Computed values

Compound; Space group; Case; Functional; Remark; Result
Cu4Pt3(100) surface; No. 139; film thickness 6.8 Å; HSE06; -; theoretical Eg 0.00 eV
monoclinic Ba2BiO6Ta; -; Cr incorporated on the Bi sublattice (CrBi), site fraction 1/4; r2SCAN; -; "total spin magnetic moment of the cell 3 μB; highest spin moment of any atom 2.574 μB"
Rh4SbSn3; No. 6; neutral Sn self-interstitial (Sn(i)), 32-atom simulation cell, with respect to the elemental phases; PBEsol; doubtful: a label or description may not fit the structure that was computed; formation energy 2.74 eV
HfPd2Cu; P4/mmm; neutral Cu vacancy, 32-atom cell; PBEsol; -; near-Fermi-level density of states (DOS, window half-width ≈ 0.4 eV) 0.331 states/eV per atom